Q: What does DFT (r2SCAN) give for an isolated Al adatom on C2/m-phase CuAl(001) with Al/Cu termination (β = 125° unit cell, ideal cut with the energetically most stable termination) (remark: not checked against measurements)?
A: The ν_0 across [01̄0] from the Vineyard formula is 10 THz and the absolute value of the imaginary vibrational frequency at the transition state, across [01̄0] is 1.6 THz.

Task: estimate the DFT (r2SCAN) result for Ca surface vacancy on C15 Al₂Ca(100) (Ca-terminated) (unreconstructed surface, lowest-energy termination) (remark: not checked against measurements; this ideal face wouldn't be stable in equilibrium).
Answer: Vineyard attempt frequency (along the slower of two perpendicular surface axes) 35 THz and magnitude of the saddle's imaginary frequency (along the slower of two perpendicular surface axes) 1.9 THz

Task: estimate the DFT (r2SCAN) result for the surface vacancy V_Al on L1_2-structured Al₃Li(111) with a mixed Al–Li top layer (as-cleaved surface cell kept, top atoms shifted to the lowest minimum found) (remark: not checked against measurements; its lowest form is Al vacancy plus Li on Al's site plus Al on Li's site; a lower form of the defect may exist; this form of the face wouldn't be stable in equilibrium).
Answer: ν_0 across [101̄] from the Vineyard formula 110 THz and absolute value of the imaginary vibrational frequency at the transition state, across [101̄] 2.6 THz

Q: What does DFT (r2SCAN) give for Cu self-adatom on fcc Cu(100) (bulk-truncated surface) (remark: not checked against measurements)?
A: The Vineyard effective frequency is 8.4 THz and the saddle-point unstable-mode frequency (absolute value) is 2.4 THz.

Q: What does DFT (r2SCAN) give for an adatom of silicon on the CuAl₂-type Hf₂Si(101) surface terminated by both Hf and Si atoms (unreconstructed surface, lowest-energy termination) (remark: not checked against measurements; may include the magnetism of the slab's underside; this ideal face wouldn't be stable in equilibrium)?
A: The Vineyard frequency prefactor, hop along [1̄1̄1] is 14 THz and the ν_imag at the saddle point (magnitude), along [1̄1̄1] is 4.3 THz.

Q: What does DFT (r2SCAN) give for the Al vacancy on Al-terminated D513 Ni2Al3(10-10) (unreconstructed surface, lowest-energy termination) (remark: not checked against measurements)?
A: The ν_0 across [010] from the Vineyard formula is 230 THz and the absolute value of the imaginary vibrational frequency at the transition state, across [010] is 0.9 THz.

Q: What does DFT (r2SCAN) give for a silicon vacancy (VSi) in trimolybdenum silicide (Mo₃Si) (space group Pm3̄n) (remark: not checked against measurements; an unusually large prefactor, for which the harmonic approximation is untested)?
A: The harmonic transition state theory (hTST) attempt frequency is 1700 THz.

Task: estimate the DFT (r2SCAN) result for the Rh adatom on Rh/Si-terminated MnP-type RhSi(010) (ideal cut) (remark: not checked against measurements).
Answer: Vineyard frequency prefactor, hop along [100] 5.6 THz and ν_imag at the saddle point (magnitude), along [100] 2.3 THz

Task: estimate the DFT (r2SCAN) result for the Nb adatom on the Al termination of DO22 Al₃Nb(110) (unreconstructed surface, lowest-energy termination) (remark: not checked against measurements; its lowest form is Nb on Al's site plus Al adatom; may include the magnetism of the slab's underside; uses lower magnetic states in which it wasn't relaxed).
Answer: ν_0 across [1̄10] from the Vineyard formula 5.8 THz and absolute value of the imaginary vibrational frequency at the transition state, across [1̄10] 3.5 THz

Q: What does DFT (r2SCAN) give for V_Ir at the Si-terminated (011) surface of MnP-type IrSi (unreconstructed surface, lowest-energy termination) (remark: not checked against measurements; the perfect crystal would probably distort at 0 K; a lower path may exist; the crystal distorts easily, so it may depend on the cell)?
A: The ν_0 across [100] from the Vineyard formula is 380 THz and the absolute value of the imaginary vibrational frequency at the transition state, across [100] is 2.5 THz.

Q: What does DFT (r2SCAN) give for a vacancy on the bcc W(111) surface (bulk-truncated surface) (remark: not checked against measurements; this ideal face wouldn't be stable in equilibrium)?
A: The Vineyard effective frequency is 72 THz and the saddle-point unstable-mode frequency (absolute value) is 1.9 THz.

Task: estimate the DFT (r2SCAN) result for a single Ni adatom on the Si-terminated surface of the MnP-type NiSi(101) slab (as-cleaved surface cell kept, top atoms shifted to the lowest minimum found) (remark: not checked against measurements; may depend on the cell's size; this form of the face wouldn't be stable in equilibrium).
Answer: ν_0 across [010] from the Vineyard formula 8.7 THz and absolute value of the imaginary vibrational frequency at the transition state, across [010] 3.4 THz

Task: estimate the DFT (r2SCAN) result for a single Ta adatom on the Si-terminated surface of the CuAl₂-type Ta₂Si(211) slab (as-cleaved surface cell kept, top atoms shifted to the lowest minimum found) (remark: not checked against measurements; a lower path may exist; may include the magnetism of the slab's underside; uses lower magnetic states in which it wasn't relaxed; this form of the face wouldn't be stable in equilibrium).
Answer: ν_0 across [1̄11] from the Vineyard formula 590 THz and absolute value of the imaginary vibrational frequency at the transition state, across [1̄11] 2.7 THz

Q: What does DFT (r2SCAN) give for an adatom of ruthenium on the Os₂Al₃-type Ru₂Al₃(112) surface terminated by both Al and Ru atoms (unreconstructed surface, lowest-energy termination) (remark: not checked against measurements; a lower path may exist; uses lower magnetic states in which it wasn't relaxed; this ideal face wouldn't be stable in equilibrium)?
A: The ν_0 across [1̄10] from the Vineyard formula is 4.9 THz and the absolute value of the imaginary vibrational frequency at the transition state, across [1̄10] is 1.8 THz.

Q: What does DFT (r2SCAN) give for Ru self-adatom on hcp Ru(101̄2) (unreconstructed surface, lowest-energy termination) (remark: not checked against measurements; uses lower magnetic states in which it wasn't relaxed)?
A: The Vineyard frequency prefactor, hop along [010] is 3.8 THz and the ν_imag at the saddle point (magnitude), along [010] is 1.8 THz.

Task: estimate the DFT (r2SCAN) result for the Si vacancy on Ni/Si-terminated fluorite NiSi2(331) (unreconstructed surface, lowest-energy termination) (remark: not checked against measurements; this ideal face wouldn't be stable in equilibrium).
Answer: Vineyard frequency prefactor, hop along [1̄10] 32 THz and ν_imag at the saddle point (magnitude), along [1̄10] 2.4 THz

Task: estimate the DFT (r2SCAN) result for substitutional Ca on the Si sublattice paired with a single Si vacancy in calcium disilicide (CaSi₂) (space group R3̄m) (remark: not checked against measurements; a lower path may exist; may not be converged with the cell's size; an unusually large prefactor, for which the harmonic approximation is untested).
Answer: Vineyard prefactor of the jump rate, c-axis hop 16000 THz

Task: estimate the DFT (r2SCAN) result for the Si adatom on the Si/Ti-terminated (010) surface of FeB-type TiSi (bulk-truncated surface) (remark: not checked against measurements; this ideal face wouldn't be stable in equilibrium).
Answer: ν_0 across [001] from the Vineyard formula 19 THz and absolute value of the imaginary vibrational frequency at the transition state, across [001] 1.8 THz

Q: What does DFT (r2SCAN) give for the Al vacancy on Al-terminated D019 Al3Y(10-11) (unreconstructed surface, lowest-energy termination) (remark: not checked against measurements; uses lower magnetic states in which it wasn't relaxed; this ideal face wouldn't be stable in equilibrium)?
A: The Vineyard frequency prefactor, hop along [010] is 85 THz and the ν_imag at the saddle point (magnitude), along [010] is 4.2 THz.

Q: What does DFT (r2SCAN) give for the Pd-site vacancy at the Pd/Si-terminated surface of the Fe₂P-type Pd₂Si(101̄0) slab (unreconstructed surface, lowest-energy termination) (remark: not checked against measurements; the vibrations may not be converged with the k-points; the crystal distorts easily, so it may depend on the cell; may be far off, as the crystal is nearly unstable)?
A: The Vineyard frequency prefactor, hop along [001] is 14 THz.

Q: What does DFT (r2SCAN) give for the V adatom on the Al termination of DO22 Al₃V(101) (unreconstructed surface, lowest-energy termination) (remark: not checked against measurements; its lowest form is V on Al's site plus Al adatom; uses lower magnetic states in which it wasn't relaxed; this ideal face wouldn't be stable in equilibrium)?
A: The Vineyard frequency prefactor, hop along [010] is 7.0 THz and the ν_imag at the saddle point (magnitude), along [010] is 2.3 THz.

Q: What does DFT (r2SCAN) give for an adatom of hafnium on the CrB-type HfAl(001) surface terminated by both Al and Hf atoms (bulk-truncated surface) (remark: not checked against measurements; its lowest form is Hf on Al's site plus Al adatom; uses lower magnetic states in which it wasn't relaxed; this ideal face wouldn't be stable in equilibrium)?
A: The Vineyard frequency prefactor, hop along [100] is 73 THz and the ν_imag at the saddle point (magnitude), along [100] is 2.6 THz.

Task: estimate the DFT (r2SCAN) result for the Al adatom on NiAl(111) (CsCl prototype, Al-terminated) (unreconstructed surface, lowest-energy termination) (remark: not checked against measurements; this ideal face wouldn't be stable in equilibrium).
Answer: Vineyard effective frequency 4.7 THz and saddle-point unstable-mode frequency (absolute value) 1.6 THz

Task: estimate the DFT (r2SCAN) result for an adsorbed Au atom on the Al termination of P21/m AuAl(001) (β = 92° unit cell, ideal cut with the energetically most stable termination) (remark: not checked against measurements; its lowest form is Al vacancy plus Al adatom plus Au adatom; a lower path may exist; this ideal face wouldn't be stable in equilibrium).
Answer: ν_0 across [010] from the Vineyard formula 0.36 THz and absolute value of the imaginary vibrational frequency at the transition state, across [010] 0.9 THz

Q: What does DFT (r2SCAN) give for the Ti adatom on Al-terminated Cmmm Al2Ti(001) (unreconstructed, most stable termination, a < b) (remark: not checked against measurements; its lowest form is Ti on Al's site plus Al adatom; uses lower magnetic states in which it wasn't relaxed; this ideal face wouldn't be stable in equilibrium)?
A: The ν_0 across [100] from the Vineyard formula is 220 THz and the absolute value of the imaginary vibrational frequency at the transition state, across [100] is 2.5 THz.

Task: estimate the DFT (r2SCAN) result for an adatom of rhodium on the CsCl-type RhAl(110) surface terminated by both Al and Rh atoms (bulk-truncated surface) (remark: not checked against measurements; uses lower magnetic states in which it wasn't relaxed).
Answer: ν_0 across [001] from the Vineyard formula 7.0 THz and absolute value of the imaginary vibrational frequency at the transition state, across [001] 1.9 THz

Q: What does DFT (r2SCAN) give for the Al adatom on Al₃Hf(001) (D022 structure, Al-terminated) (as-cleaved surface cell kept, top atoms shifted to the lowest minimum found) (remark: not checked against measurements)?
A: The Vineyard effective frequency is 2.4 THz and the saddle-point unstable-mode frequency (absolute value) is 1.1 THz.

Q: What does DFT (r2SCAN) give for the Al vacancy on Al/Mo-terminated A15 Mo3Al(100) (unreconstructed surface, lowest-energy termination) (remark: not checked against measurements; a lower path may exist; may include the magnetism of the slab's underside; uses lower magnetic states in which it wasn't relaxed; this ideal face wouldn't be stable in equilibrium)?
A: The Vineyard attempt frequency (along the faster of two perpendicular surface axes) is 860 THz and the magnitude of the saddle's imaginary frequency (along the faster of two perpendicular surface axes) is 1.5 THz.

Q: What does DFT (r2SCAN) give for the Hf vacancy on Si-terminated C49 HfSi2(021) (bulk-truncated surface) (remark: not checked against measurements; its lowest form is Si vacancy plus Hf vacancy plus Si adatom; a lower path may exist; a lower form of the defect may exist; another, rearranged cut of this plane is lower; this ideal face wouldn't be stable in equilibrium)?
A: The Vineyard frequency prefactor, hop along [100] is 290 THz and the ν_imag at the saddle point (magnitude), along [100] is 1.7 THz.

Q: What does DFT (r2SCAN) give for the Si adatom on Ru/Si-terminated Pnma Ru2Si(010) (ideal cut) (remark: not checked against measurements; this ideal face wouldn't be stable in equilibrium)?
A: The ν_0 across [100] from the Vineyard formula is 11 THz and the absolute value of the imaginary vibrational frequency at the transition state, across [100] is 0.9 THz.

Q: What does DFT (r2SCAN) give for substitutional Si on the Co sublattice paired with a single Co vacancy in cobalt disilicide (CoSi₂) (space group Fm3̄m) (remark: not checked against measurements; the vibrations may not be converged with the k-points)?
A: The harmonic transition state theory (hTST) attempt frequency is 4.0 THz.

Task: estimate the DFT (r2SCAN) result for the Cu adatom on Al/Cu-terminated D513 Cu2Al3(11-20) (bulk-truncated surface) (remark: not checked against measurements; this ideal face wouldn't be stable in equilibrium; the path runs obliquely to this direction).
Answer: ν_0 across [001] from the Vineyard formula 4.1 THz and absolute value of the imaginary vibrational frequency at the transition state, across [001] 1.8 THz